First-principles data

* hydroxylated α-Al2O3(0001) (15.3 bridging OH/nm²), Ga atom (in C2H6Ga; bonded to 2 C, and to 2 O of the surface) of the adsorbed product of the step O-H* + GaMe3 → O-GaMe2* + CH4, coverage 0.73 per nm²: r2SCAN ΔSCF on r2SCAN+rVV10 geometries (remark: not checked against measurements; the product may have lower forms) core-level Ga 2p3/2 binding-energy shift (relative to Ga bonded to 3 C in gaseous GaMe3) -2.20 eV, initial-state part of the Ga 2p3/2 shift (relative to Ga bonded to 3 C in gaseous GaMe3) -1.43 eV
* clean GaAs(110) surface, surface Ga atom (bonded to 3 As, and to C of the adsorbate; 0.5 Å below the adsorbate-free surface's top heavy atom) beside intact adsorbed CO, coverage 0.74 per nm²: r2SCAN ΔSCF on r2SCAN+rVV10 geometries (remark: its lab check passed, but had no case like this) core-level Ga 2p3/2 binding-energy shift (relative to the substrate's own line) 0.31 eV, initial-state part of the Ga 2p3/2 shift (relative to the substrate's own line) 0.04 eV, final-state (screening) part of the Ga 2p3/2 shift (relative to the substrate's own line) 0.27 eV
* bare (010) face of beta-Ga2O3, surface Ga atom (bonded to 3 O, and to N of the adsorbate; 0.1 Å above the adsorbate-free surface's top heavy atom) beside reacted SiH(NMe2)3 (split into C4H12N2Si (on Ga and O), H (on Ga) and C2H6N (on Ga)), coverage 0.73 per nm²: r2SCAN ΔSCF on r2SCAN+rVV10 geometries (remark: its lab check passed, but had no case like this; the surface is metastable, as it has a lower form; other products may be lower) core-level Ga 2p3/2 binding-energy shift (relative to the substrate's own line) -0.37 eV, initial-state part of the Ga 2p3/2 shift (relative to the substrate's own line) -0.23 eV, final-state (screening) part of the Ga 2p3/2 shift (relative to the substrate's own line) -0.14 eV
* hydroxylated SnO2(110) surface of rutile carrying 4.7 terminal plus 4.7 bridging OH per nm², Ga atom (in C2H5Ga; bonded to C, and to 4 O of the surface) of the adsorbed product of the step O-H* + O-GaEt2* → (O)2GaEt* + C2H6 (earlier: GaEt3 binds at O-H and loses Et as C2H6), coverage 0.78 per nm²: HSE06 ΔSCF on r2SCAN+rVV10 geometries (remark: not checked against measurements; the product may have lower forms) core-level Ga 2p3/2 binding-energy shift (relative to Ga bonded to 3 C in gaseous GaEt3) 0.39 eV
* amorphous InGaZnO4 with 6.9 OH per nm², surface Ga atom (bonded to 4 O, and to O of the adsorbate; 2.3 Å below the adsorbate-free surface's top heavy atom) beside the adsorbed product of the step O-SnMe(NMe2)2* + H2O → O-SnMe(NMe2)(OH)* + HNMe2 (earlier: SnMe(NMe2)3 binds at O-H and loses NMe2 as HNMe2), coverage 0.86 per nm²: r2SCAN ΔSCF on r2SCAN+rVV10 geometries (remark: its lab check passed, but had no case like this; one small patch, and a learned potential made the glass; the surface is metastable, as it has a lower form; the product may have lower forms) core-level Ga 2p3/2 binding-energy shift (relative to the substrate's own line) 0.51 eV, initial-state part of the Ga 2p3/2 shift (relative to the substrate's own line) 0.35 eV, final-state (screening) part of the Ga 2p3/2 shift (relative to the substrate's own line) 0.16 eV
* low-cristobalite SiO2 (101) facet terminated by single silanols at 4.9/nm², Ga atom (in a molecule with no bond to the surface; bonded to C) of intact adsorbed GaMe, coverage 0.61 per nm²: HSE06 ΔSCF on r2SCAN+rVV10 geometries (remark: not checked against measurements; at best metastable, as a reacted form is lower) core-level Ga 2p3/2 binding-energy shift (relative to Ga bonded to C in gaseous GaMe) -1.59 eV
* clean GaN(10-10) surface, surface Ga atom (bonded to 3 N, and to O of the adsorbate; level with the adsorbate-free surface's top heavy atom) beside intact adsorbed W(CO)6, coverage 1.01 per nm²: HSE06 ΔSCF on r2SCAN+rVV10 geometries (remark: its lab check passed, but had no case like this; at best metastable, as a reacted form is lower) core-level Ga 2p3/2 binding-energy shift (relative to the substrate's own line) 0.49 eV
* F-terminated amorphous HfO2 (6.7 F nm⁻²), Ga atom (bonded to 3 C, and to O of the surface) of intact adsorbed GaMe3, coverage 0.84 per nm²: HSE06 ΔSCF on r2SCAN+rVV10 geometries (remark: not checked against measurements; one small patch, and a learned potential made the glass; the surface is metastable, as it has a lower form) core-level Ga 2p3/2 binding-energy shift (relative to Ga bonded to 3 C in gaseous GaMe3) -0.75 eV
* dimerized Si(100) (2×1) fully covered by NH2/H pairs, one per dimer, with the NH2 groups in line along one side of the row, Ga atom (bonded to 3 C, and to N of the surface) of intact adsorbed GaEt3, coverage 0.85 per nm²: r2SCAN ΔSCF on r2SCAN+rVV10 geometries (remark: not checked against measurements) core-level Ga 2p3/2 binding-energy shift (relative to Ga bonded to 3 C in gaseous GaEt3) -2.77 eV, initial-state part of the Ga 2p3/2 shift (relative to Ga bonded to 3 C in gaseous GaEt3) -1.35 eV, final-state (screening) part of the Ga 2p3/2 shift (relative to Ga bonded to 3 C in gaseous GaEt3) -1.42 eV